Computed values

r2SCAN+U predicts that LiMnFeCl6 in C2, #5 has a density of 2.95 g/cm3 and a decomposition energy (negative if stable) of 59 meV atom⁻¹. r²SCAN gives CsCo5S4 in C2/m an atomic volume of 17.4 Å³ per atom. a learned potential, harmonic, on a structure that the potential relaxed and DFT didn't gives Cs3Co2Al4F21 in C222_1, #20 a minimum optical mode frequency at Γ from a machine-learning force field (MLFF, imaginary modes negative) of 26 cm^-1, a highest zone-centre mode wavenumber from an ML force field neglecting LO/TO splitting of 715 cm^-1, a lowest phonon frequency at cell-doubling wavevectors from a machine-learning potential (negative if imaginary) of -34 cm^-1, a frequency of the most unstable phonon mode with a machine-learned interatomic potential (negative, or 0 if all modes are stable) of -34 cm^-1 and a maximum phonon frequency (machine-learning potential) of 726 cm^-1. r²SCAN gives Rh2BiTe in P-6m2 an E_f of -0.27 eV/atom.